First-principles data

We ran DD-PBE0 on HSE06 geometries on Ga on Mg's site next to a vacancy of Mg in MgO (Fm-3m) (charge 0, spin 1/2, about Cs symmetry, nucleus: O with 6 Mg at 2.08 to 2.15 Å, 2.95 Å from the atom with the most spin) (remark: HSE06, which gave the structure, may spread the hole too far) and found that its isotropic part of the ¹⁷O hyperfine tensor is -1.94 MHz, its electron–nuclear dipolar coupling constant T for ¹⁷O (A∥ = A_iso + 2T) is -3.54 MHz, its ¹⁷O quadrupole coupling constant is -0.58 MHz and its spin-up minus spin-down electron count in the atom's Voronoi cell is 0.018 electrons.

When the reaction Si-Si + HCl → Si-Cl + H-Si of one molecule with one Si-Si bond in amorphous SiOₓ with x = 1.5 (modelled as Si44O66) (at one 2.3 Å bond picked for a low transition state, with the attacked Si bonded to 2 O and 2 Si, and the leaving Si to 3 O and 1 Si at angles of 107°, 108° and 116° to the bond) is calculated with rev-vdW-DF2 on r2SCAN+rVV10 geometries (remark: not checked against measurements; the glass is a bond-switching model), the initial-state energy (molecule next to the bond) referenced to the free gas and the bare glass is -0.36 eV.

We ran r2SCAN molecular dynamics on the recoil ejection of Cl from the surface of aminated monoclinic HfO2(001), with 3.8 bridging NH2 and 3.8 bridging OH per nm², then modified (added HCl: 1.9 per nm²) (T = 0 K, cell area A = 1.06 nm², E_recoil = 6.975 eV, outward and ⊥ surface, Cl bound to 2 substrate Hf atoms, height −0.96 Å relative to the topmost atom, single trajectory) and found that its restoring force on Cl at 65.68 fs is 0.74 eV/Å, its restoring force on Cl at 77.68 fs is 0.68 eV/Å, its restoring force on Cl at 89.68 fs is 0.63 eV/Å and its restoring force on Cl at 101.68 fs is 0.56 eV/Å.

When C2H5 adsorbed on Ru(0001) precovered with 1.3 cod per nm² (1.59 nm² cell, cod: 1,5-cyclooctadiene) is calculated with optB88-vdW//rev-vdW-DF2 (remark: the same calculation in rev-vdW-DF2 missed its lab check on clean surfaces), the ΔE_form (ref. CH₄(g) and H₂(g)) is 0.96 eV.

When IrCl₃* → IrCl₂* + Cl* on Ir(111) precovered with 7.8 CO/nm² (1.03 nm² cell) is calculated with harmonic transition-state theory on r2SCAN+rVV10//rev-vdW-DF2 (remark: the same calculation in rev-vdW-DF2 missed its lab check on clean surfaces' barriers; the layer rearranges into a higher form than its reference, and a lower one may exist; may be too fast, as any rise to the separated fragments isn't counted), the log10 of the forward rate constant in s⁻¹ at 200 °C is 7.0, the log10 of the forward rate constant in s⁻¹ at 300 °C is 8.0, the log10 of the forward rate constant in s⁻¹ at 400 °C is 8.6 and the log₁₀ of the reaction probability per gas-surface collision at 300 °C, without blocking by the layer is 0.0.

We ran rev-vdW-DF2//r2SCAN+rVV10 on the etch step (*Ge)2(*GeH)Ge(SH) + H2O(g) + H2O(g) → (*Ge)2(*GeH)Ge(OH) + H2O(g) + H2S(g) (H2O replacing SH, with a second H2O as the proton's relay) on Ge(100)-(2×1), with one SH and one H on each dimer, and every SH on the same side of the row (at a site where one Ge atom starts bonded to S at 2.26, Ge at 2.45, Ge at 2.46, Ge at 2.50 Å, 1.28 nm² cell) (remark: r2SCAN+rVV10 missed its lab check on barriers) and found that its E(TS) − E(adsorbed state) is 1.23 eV, its relative energy of the transition state, with the separated reactants as zero is 0.31 eV, its reverse barrier from the adsorbed products is 0.06 eV and its max_(i<j) (Ej − Ei) along the reaction path, including desorption is 1.41 eV.

When B4 GaN with 2.08% P occupancy of the anion site (no external stress, supercell composition Ga₄₈PN₄₇) is calculated with GGA-PBEsol (remark: not checked against measurements), the open-circuit longitudinal sound velocity along the c axis is 7.91 km/s.

We ran r²SCAN on a Ga atom (bonded to 5 O; 3.42 Å from the defect) at interstitial H (charge -1; as H on metal; nearest metals Ga at 1.7 Å, Ga at 1.8 Å, Ga at 2.6 Å, Ga at 2.9 Å and Ga at 3.2 Å) in amorphous-phase Ga₂O₃ (remark: such values missed their lab check; a learned potential made the glass; usually not the lowest form at this charge) and found that its C_Q (e²qQ/h) of ⁷¹Ga is 18.0 MHz and its quadrupole asymmetry parameter η is 0.86.

When Zn-substituted polar orthorhombic Hf₀.₅Zr₀.₅O₂ with Zn on 3.12% of cation sites and 1.56% of the O sites vacant to compensate it ((111)-oriented film at 0% epitaxial strain, biaxial, one Zr₁₆Hf₁₅ZnO₆₃ special quasirandom structure, uniform switching through the t-phase) is calculated with r2SCAN+rVV10, the mean anion displacement between the two polarization states, relative to the cations is 0.534 Å and the effective charge per anion over the polarisation reversal path is -1.96 e.

When a C atom (in C7H6O; bonded to H, O and C, and to C of the surface) of reacted benzaldehyde (turned into C8H9O (with CH3 from the slab, on Si)) on amorphous SiO₂ terminated with 2.1 OSiMe3 and 2.1 OH per nm² (coverage 0.69 × 10¹⁴ cm⁻²) is calculated with HSE06 ΔSCF on r2SCAN+rVV10 geometries (remark: its lab check passed, but had no case like this; one small patch, and a learned potential made the glass; the surface is metastable, as it has a lower form; other products may be lower), the C 1s BE (vs. E_vac of the adsorbate-free surface, one-point calibration to experiment) is 291.53 eV.

When the reaction SiH3N(CH3)2* → SiH2N(CH3)2* + H* on Co/Si-terminated CoSi(100) precovered with 8.5 Cl per nm² (1.17 nm² cell) is calculated with optB88-vdW//rev-vdW-DF2 (remark: the same calculation in rev-vdW-DF2 missed its lab check on clean surfaces' barriers; the surface itself rearranges; the layer rearranges into a higher form than its reference, and a lower one may exist), the energy barrier for the surface reaction from the adsorbed initial state is 0.97 eV.

When vanadium at the Si position adjacent to a Si-on-C antisite in 4H-silicon carbide (4H polytype, charge -1, spin 1, on the quasi-cubic site of C and the quasi-cubic site of Si, about C3v symmetry, nucleus: Si with 3 Si at 2.17 to 2.18 Å and 1 V at 2.28 Å, part of the defect, 2.28 Å from the atom with the most spin) is calculated with DD-PBE0 on HSE06 geometries (remark: the isotropic part lacks core polarization), the A_iso(²⁹Si) is 34.8 MHz and the anisotropic ²⁹Si hyperfine constant b (A∥ = a + 2b) is -0.41 MHz.

We ran LAK on r2SCAN geometries on a Ga atom (neighbours O at 1.81, 1.87 and 1.91 Å; nearest metal Zn at 3.00 Å; 1.74 Å from the defect) with the most spin in its sphere at an O vacancy (charge +1; the missing O was bonded to 2 Ga and 1 Zn; nearest metals Ga at 1.7 Å, Ga at 1.8 Å, Zn at 2.1 Å, Zn at 3.1 Å and Ga at 3.3 Å) in amorphous GaZnO_x (Ga/Zn = 2/1) (remark: a learned potential made the glass; this form is never the stable one in HSE06) and found that its s-projected atomic spin population (PAW sphere) is 0.086 electrons, its p spin population ρp inside the atom's PAW sphere is 0.085 electrons and its d spin density integrated over the atom's PAW sphere is 0.009 electrons.

When TaAl₃ (tantalum trialuminide) (I4/mmm, #139) (D022 structure, uniaxial tension along [100] at a constant hydrostatic pressure of 8 GPa, all other stress components relaxed, stress and strain measured from the hydrostatic state) is calculated with r²SCAN (remark: past the first instability in r2SCAN), the length of the most stretched Ta–Al bond at 13.8% tensile strain is 2.998 Å, the length of the most stretched Ta–Al bond at 14.5% tensile strain is 3.010 Å, the length of the most stretched Ta–Al bond at 15% tensile strain is 3.020 Å, the length of the most stretched Ta–Al bond at 15.3% tensile strain is 3.026 Å, the length of the most stretched Ta–Al bond at 15.6% tensile strain is 3.032 Å and the length of the most stretched Ta–Al bond at 16.2% tensile strain is 3.097 Å.

We ran RPBE ΔSCF on r2SCAN+rVV10 geometries on an O atom (bonded to O, and to Ta of the surface; one of 2 alike) of intact adsorbed O3 on bare cubic TaN(100), distorted (coverage 0.65 per nm²) (remark: not checked against measurements; the thin slab distorts; the surface is metastable, as it has a lower form; the slab is probably too thin, so it may be 0.4 eV off; at best metastable, as a reacted form is lower) and found that its O 1s XPS BE shift (ref. O bonded to O in O₃ gas, adsorbate-free surface WF added) is -7.18 eV.

We ran HSE on an O vacancy near the interface of SiO₂ deposited on the polar faces of Al₀.₂₅Ga₀.₇₅N (depth 4.7 Å in a-SiO₂ from interface 2 with the N face (000-1) of Al₀.₂₅Ga₀.₇₅N, site with 2 Si neighbours, EF = EV(Al₀.₂₅Ga₀.₇₅N), referenced to isolated O₂ molecules) (remark: one site in one model; its rebonding leaves an atom further out short of a bond; not checked against measurements) and found that its ΔHf (q = +2) is 2.28 eV and its ΔHf (q = +1) is 4.57 eV.

We ran PBEsol on r2SCAN geometries on the Cuᵢ defect in Ni₂Si (dinickel silicide) (Pnma, #62) (remark: not checked against measurements) and found that its solution energy of Cu relative to bulk Cu is 3.72 eV.

When the aqueous cleavage of the Ge-Si bond of GeH2(OH)-SiH3 (a cluster model of SiGe) by water (helped by H3PO4) (3 further explicit waters, etchant at 1 mol/L, direct path with no adduct) is calculated with r2SCAN-D4/SMD//B3LYP-D4 (remark: this method missed its lab check), the Gibbs free energy of the reactant complex relative to the separated reactants at 25 °C is 16.6 kJ/mol, the free energy of activation for the first step (Ge–O bond formation with Ge–Si bond scission and H transfer) measured from the separated reactants at 25 °C is 160.0 kJ/mol, the G(intermediate) − G(separated reactants) at 25 °C (bond broken, new group on the center) is 147.5 kJ/mol, the Gibbs free energy of TS2 (3 H transfers) relative to the separated reactants at 25 °C is 145.0 kJ/mol and the product-complex free energy at 25 °C, referenced to the free reactants is -0.5 kJ/mol.

We ran HSE06 on r2SCAN geometries on an O atom (neighbours In at 2.04 Å (which has 5 O), In at 2.12 Å (5 O), In at 2.27 Å (6 O), Zn at 2.35 Å (5 O); 2.58 Å from the defect) at an O vacancy (charge +2; the missing O was bonded to 3 In and 1 Zn; nearest metals Zn at 2.1 Å, In at 2.4 Å, In at 2.5 Å, In at 2.6 Å and In at 3.1 Å) in amorphous In-Zn oxide (In:Zn = 5:1) (remark: such values missed their lab check; a learned potential made the glass) and found that its NQCC C_Q for ¹⁷O is -4.01 MHz and its quadrupole asymmetry parameter η is 0.66.

When a single Ni adatom at an A step (with a square microfacet) of Pd(111) is calculated with GGA-PBEsol (remark: the same calculation in r2SCAN+rVV10 missed its lab check on barriers), the migration barrier on the upper terrace, by hopping is 0.140 eV, the activation energy for adatom hopping along the foot of the step is 0.609 eV, the step-down diffusion barrier via the hopping mechanism, relative to the upper-edge site is 0.675 eV, the saddle-point energy for hopping down the step relative to the terrace-diffusion saddle point is 0.548 eV, the push-out barrier for step descent, from the upper edge is 0.318 eV and the ES barrier for descent by exchange, E_saddle(step) − E_saddle(terrace) is 0.191 eV.

We ran ωB97X-D3(BJ) on the transition structure for the gas-phase insertion reaction between Sn(CH₃)₄ and GeH₂ to give Sn(GeH₂CH₃)(CH₃)₃ (via the spin-singlet route) and found that its magnitude of the imaginary wavenumber is 212 cm-1 and its net Hirshfeld charge on the first reactant moiety is 0.12 e.

We ran harmonic transition-state theory on r2SCAN+rVV10//rev-vdW-DF2 on the elementary step Ni(CO)₄* → Ni(CO)₃* + CO* on NiSi(111) (Ni/Si termination) precovered with 6.9 CO per nm² (1.16 nm² surface supercell) (remark: the same calculation in rev-vdW-DF2 missed its lab check on clean surfaces' barriers; the surface itself rearranges; the layer rearranges into a higher form than its reference, and a lower one may exist; may be too fast, as any rise to the separated fragments isn't counted) and found that its log10 of the forward rate constant in s⁻¹ at 200 °C is 7.8, its log10 of the forward rate constant in s⁻¹ at 300 °C is 8.1, its log10 of the forward rate constant in s⁻¹ at 400 °C is 8.4 and its log₁₀ of the reaction probability per gas-surface collision at 300 °C, without blocking by the layer is -4.0.

We ran r²SCAN on ZnS (zinc(II) sulfide) (F-43m, #216) ((111)[11-2] shear loading, all other σij = 0) and found that its shortest Zn–S bond length at peak stress among bonds present in the unstrained crystal is 2.31 Å and its d_max(Zn–S) at peak stress over pairs that are neighbors at zero strain is 2.48 Å.

When the aqueous cleavage of the Si-Si bond of SiH(NH2)2-SiH3 (a cluster model of silicon-rich nitride) by water (microsolvated by 3 additional waters, in pure water, associative channel) is calculated with LC-ωPBE-D3(BJ)/SMD//B3LYP-D4 (remark: this method missed its lab check; the change with temperature is unreliable), the log10 k (Eyring, per bond, k in s⁻¹, 80 °C, pure water) is 1.4 and the log10 k (Eyring, per bond, k in s⁻¹, 160 °C, pure water) is 2.0.

When Ti_{Hf}-C_{O} in HfZrO₄ (HZO) (Pc, #7) (polar orthorhombic phase, Hf and Zr in alternate (001) planes, charge -1, spin 1/2, on the O site with 2 Hf and 1 Zr at a mean 2.11 Å, about C1 symmetry, nucleus: Ti with 1 C at 1.90 Å and 6 O at 2.06 to 2.42 Å, part of the defect, 1.9 Å from the atom with the most spin) is calculated with PBEsol on HSE06 geometries (remark: this charge is never the stable one), the spin-up minus spin-down electron count in the atom's Voronoi cell is 0.116 electrons.

When the reaction Hf* + 4 F* + en(g) → Hf vacancy + HfF4(en)(g) (en = ethylenediamine) at a top Hf atom (originally bonded to 6 F) on HfF4(100) (1.52 nm² cell) is calculated with HSE06-D3(BJ)//r2SCAN+rVV10 (remark: not checked against measurements), the ΔE_overall per atom removed is 1.35 eV.

When oxygen ingress at the Si/Ti-terminated (0001) face of Ti₅Si₃ (θ_O = 10.4 nm⁻² (5 atoms/cell), least-bound atom, IS: lowest subsurface minimum at depth ≤ 2.15 Å, FS: lowest minimum at depth 2.15–4.3 Å, rest of the adlayer still adsorbed) is calculated with RPBE on rescaled rev-vdW-DF2 geometries (remark: not checked against measurements), the overall classical barrier height (ZPE excluded) is 2.07 eV.

When a bilayer of ZrSSe (Se-Zr-S from the bottom) on ZrSe2 in AbC CbA stacking (sites lettered from the bottom, anions in capitals, strained to a common lattice) is calculated with HSE06-D3(BJ) on r2SCAN+rVV10 geometries (remark: not checked against measurements; sensitive to the layer spacing, which this method didn't relax), the energy referenced to the AbC AcB stacking order is 117.21 meV per unit cell.

We ran r2SCAN+rVV10 on a loss peak (mostly the Si-H stretch of SiH bonded to Ge and two Si) in the infrared difference spectrum (after less before, reacting groups only, field normal to the surface, 20 cm-1 line width) of the step B2H6(g) → BH3* + BH3(g) (at two bonded surface atoms (bare Ge and bare Ge)) on otherwise hydrogen-terminated Si(110) surface (1.3 nm² supercell) (remark: the product may have lower forms) and found that its harmonic normal-mode frequency is 2128 cm-1.

We ran PBE0-D3(BJ)//ωB97X-D3(BJ) on the gas-phase dissociative electron attachment e⁻ + WHEt5 → WHEt4⁻ (rearranged) + C2H5 (remark: not checked against measurements; a ground state's spin is unsure) and found that its thermochemical threshold at 0 K is 0.86 eV.

When an N atom (bonded to 2 H and C, and to Co of the surface) of intact adsorbed BuNH2 on bare Co(0001) (coverage 1.19 per nm²) is calculated with RPBE ΔSCF on r2SCAN+rVV10 geometries (remark: not checked against measurements), the core-level N 1s binding-energy shift (relative to N bonded to 2 H and C in gaseous BuNH2, after adding the adsorbate-free surface's work function) is -0.23 eV.

When Al(CH₃)₂Cl on the Al/Sc-terminated (111) surface of Al₃Sc at an initial Cl coverage of 8.6 atoms nm⁻² (1.16 nm² surface supercell) is calculated with r2SCAN+rVV10//rev-vdW-DF2 (remark: the same calculation in rev-vdW-DF2 missed its lab check on clean surfaces; an adsorbed state may be short-lived), the ΔE_ads (negative for stable adsorption) is -0.40 eV.